Simulation summary

GaN (hexagonal, P63mc) with 2.78% Hg occupancy on the Ga site (1.2×10²¹ cm⁻³), periodic array of neutral dopants, at the undoped r2SCAN lattice, no spin-orbit coupling; LAK on r2SCAN geometries (remark: not checked against measurements; its carriers are neither clearly free nor bound; the valence band edge is ill-defined); computed mean in-gap impurity-band position ⟨EIB⟩ − E_VBM (minority spin): 0.25 eV; computed minimum energy E_min of the impurity-derived minority-spin gap states (vs. VBM): 0.01 eV; computed top of the spin-down (minority) in-gap impurity band, referenced to the valence band top: 0.49 eV; band filling of the minority-spin impurity states in the gap: 50 %; in-gap IB weight on Hg (minority spin, ↓): 15 %; proportion of the impurity-induced minority-spin gap states on the mercury atom's nearest neighbours: 43 %